- La$_2$Al$_2$TeSe$_3$ (Pm, no. 6): optPBE-vdW lowest optical phonon at the zone centre (negative if imaginary) 76.23 cm⁻¹
- Ti$_3$Ga$_5$ (Pmmm, no. 47): PET-MAD-S 1.6 (machine-learned potential) lowest optical phonon at the zone centre (negative if imaginary) 106.2 cm⁻¹
- CuNb$_2$Sb$_3$ (P-4m2, no. 115), +1.5% strain applied along the [001] axis: DFT (PBEsol) lowest optical phonon at the zone centre (negative if imaginary) 90.27 cm⁻¹
- InGaTe (P3m1, no. 156): PET-OMAD-S (machine-learned potential) lowest optical phonon at the zone centre (negative if imaginary) 71.91 cm⁻¹
- GeTe (Cmcm): HSE06+D3(BJ) lowest optical phonon at the zone centre (negative if imaginary) -25.18 cm⁻¹
- Mg$_2$AgInTe$_4$ (I-42m, no. 121): DFT (r2SCAN) lowest optical phonon at the zone centre (negative if imaginary) 40.17 cm⁻¹, mean lattice thermal conductivity at 300 K 2.980 W/(m K), lattice thermal conductivity across the c axis at 300 K 3.046 W/(m K), lattice thermal conductivity along the c axis at 300 K 2.849 W/(m K), mean lattice thermal conductivity at 300 K with a single isotope of each element 3.017 W/(m K)
- MgAlSiN$_3$ (P2$_1$, no. 4): PET-MAD-S 1.6 (machine-learned potential) lowest optical phonon at the zone centre (negative if imaginary) 241.3 cm⁻¹
- B$_5$P$_2$As$_2$Sb (Imm2, no. 44): DFT (PBEsol) lowest optical phonon at the zone centre (negative if imaginary) 129.5 cm⁻¹, mean lattice thermal conductivity at 300 K 140.4 W/(m K), mean lattice thermal conductivity at 300 K with a single isotope of each element 154.7 W/(m K)
- ZnHg4SSeTe3 (Cm): PET-MAD-S 1.6+D3(BJ) (machine-learned potential) lowest optical phonon at the zone centre (negative if imaginary) 15.38 cm⁻¹
- CdHfN$_2$ (R-3m, no. 166), fixed MgHfN$_2$ cell: DFT-LDA lowest optical phonon at the zone centre (negative if imaginary) 106.5 cm⁻¹
- Zr2W3N5 (P-6m2): PET-MAD-S 1.6 (machine-learned potential) lowest optical phonon at the zone centre (negative if imaginary) 70.93 cm⁻¹
- MgAg$_2$GeSe$_4$ (I-4, no. 82), +1.6% strain applied along the [100] axis: DFT (r2SCAN) lowest optical phonon at the zone centre (negative if imaginary) 19.79 cm⁻¹
- HgPtCl$_6$ (C2/m, no. 12), +1.5% strain applied along the [001] axis: HSE06+D3 lowest optical phonon at the zone centre (negative if imaginary) 28.22 cm⁻¹
- AgZn$_2$InSe$_4$ (I-42m, no. 121), (001) biaxial strain, ε = -4.5%: AM05 lowest optical phonon at the zone centre (negative if imaginary) 27.67 cm⁻¹
- Mn$_2$SnS$_4$ (Cmmm, no. 65), [010]–[100] shear strain: +1.5%: DFT (PBEsol) lowest optical phonon at the zone centre (negative if imaginary) 69.58 cm⁻¹
- CsY$_2$TlSe$_4$ (P-6m2, no. 187), +1% strain applied along the [0001] axis: DFT (PBEsol) lowest optical phonon at the zone centre (negative if imaginary) 36.15 cm⁻¹, mean electronic relative permittivity 6.978, long-wavelength refractive index (mean over directions) 2.642, birefringence (extraordinary less ordinary index) -0.081
- BaSn2O3 (C2/c), +1.5% shear strain between [001] and [010]: DFT (r2SCAN) lowest optical phonon at the zone centre (negative if imaginary) 35.05 cm⁻¹, mean electronic relative permittivity 5.400, long-wavelength refractive index (mean over directions) 2.324
- Sn2O3 (C2/m), -2% biaxial strain in the (001) plane: rVV10 lowest optical phonon at the zone centre (negative if imaginary) 65.59 cm⁻¹
- Nb3CN2 (P-62m): PET-OMAD-S (machine-learned potential) lowest optical phonon at the zone centre (negative if imaginary) 217.5 cm⁻¹
- Hf$_2$ZnN (R-3m, no. 166), (0001) biaxial strain, ε = -1.2%: PET-OMat-S (machine-learned potential) lowest optical phonon at the zone centre (negative if imaginary) 107.4 cm⁻¹
- B2 NiMn (Pm-3m, no. 221), +4.5% strain applied along the [001] axis: hybrid DFT (HSE06) lowest optical phonon at the zone centre (negative if imaginary) 246.8 cm⁻¹
- ordered Mg$_{0.5}$Hg$_{0.5}$Te (Pmn2$_1$, no. 31), at 1 GPa: PET-OMat-S (machine-learned potential) lowest optical phonon at the zone centre (negative if imaginary) 20.57 cm⁻¹
- InAl$_2$NAs$_2$ (Imm2, no. 44), (100) biaxial strain, ε = -2.25%: DFT (PBEsol) lowest optical phonon at the zone centre (negative if imaginary) 89.83 cm⁻¹
- MgWS$_4$ (P2/c, no. 13), (100) biaxial strain, ε = -1.5%: DFT (r2SCAN) lowest optical phonon at the zone centre (negative if imaginary) 39.31 cm⁻¹
- W$_4$Nb$_7$Mo (I4/mmm, no. 139), fixed Ta$_4$Nb$_7$Mo cell: DFT (r2SCAN) lowest optical phonon at the zone centre (negative if imaginary) 59.03 cm⁻¹
- Sr$_4$HfPbO$_8$ (P2/m, no. 10), [001]–[010] shear strain: +4.5%: DFT (r2SCAN) lowest optical phonon at the zone centre (negative if imaginary) 28.92 cm⁻¹, mean electronic relative permittivity 3.963, long-wavelength refractive index (mean over directions) 1.991
- ottemannite (ditin trisulfide), +1.5% strain applied along the [010] axis: PBEsol0 lowest optical phonon at the zone centre (negative if imaginary) 31.35 cm⁻¹
- SrCuGe$_3$ (I4mm, no. 107): DFT (r2SCAN) lowest optical phonon at the zone centre (negative if imaginary) 98.06 cm⁻¹
- YVS$_4$ (P-1, no. 2), at 2 GPa: HSE06+D3 lowest optical phonon at the zone centre (negative if imaginary) 83.57 cm⁻¹
- Sc$_3$CuGa$_5$ (P-62m, no. 189): DFT (PBEsol) lowest optical phonon at the zone centre (negative if imaginary) 103.4 cm⁻¹, resistivity from phonons at 300 K (in the basal plane) 39.44 μΩ cm, resistivity from phonons at 300 K (along c) 47.57 μΩ cm, electron-phonon coupling constant λ 0.456, electrons' mean free path at 300 K 4.677 nm
- LiTiTe$_2$ (P-3m1, no. 164), fixed LiScTe$_2$ cell: MACE-MPA-0 (machine-learned potential) lowest optical phonon at the zone centre (negative if imaginary) 84.96 cm⁻¹
- Cs$_2$TiBr$_5$I (I4mm, no. 107), +1% biaxial strain parallel to (110), zero out-of-plane strain: DFT (PBEsol) lowest optical phonon at the zone centre (negative if imaginary) 26.24 cm⁻¹